Computed values

Calculations on BaYPt2 (P4/mmm) with PET-MAD-S 1.6 (machine-learned potential) yield an isotropic shear modulus μ (Hill approximation) of 25.89 GPa, a Young's modulus (Voigt–Reuss–Hill average) of 68.87 GPa, a C11 of 105.2 GPa, a C12 of 48.87 GPa, a C13 of 43.18 GPa and a C33 of 127.2 GPa.